DFT results

crystal; case; method; remark; ΔE_B(C 1s) relative to C bound to 3 H and C in the free Al(C2H5)3 molecule [eV]; initial-state part of the C 1s binding-energy shift relative to C bonded to 3 H and C in gas-phase AlEt3 [eV]; final-state component of the C 1s core-level shift (CLS) vs. C bonded to 3 H and C in gas-phase triethylaluminum [eV]
α-cristobalite SiO2 (101) with silanol number α_OH = 4.9 nm⁻² (single silanols); "C atom (in C4H10AlO3; bonded to 3 H and C; one of 2 alike) of the adsorbed product of the step O-AlEt2* + O3 → O-AlEt(OOOEt)* (earlier: AlEt3 monomer binds at O-H and loses Et as C2H6), adsorbed at an areal density of 0.61/nm²"; r2SCAN ΔSCF on r2SCAN+rVV10 geometries; "not checked against measurements; the product may have lower forms"; -0.45; 0.08; -0.53